Calculated properties

Q: What does transition-state theory on r2SCAN+rVV10 give for H2 adsorbed on a full inhibitor layer of butyl(dimethylamino)dimethylsilane (bound by SiMe2(nBu)(NMe2) + H* → SiC6H15* + C2H7N; 0.7 per nm²) on methylated a-SiO$_2$ slab modeling SiOCH, bearing 2.8 Si-CH$_3$ groups and 1.4 OH groups per nm² (1.45 nm² cell, gas at 10 Pa) (remark: this method missed its lab check on layers' densities and losses; one patch of a glass that a learned potential made; the slab may have a lower form)?
A: The log10 θ$_{eq}$ of the intact molecule at 250 °C, neglecting reactions is -6.0.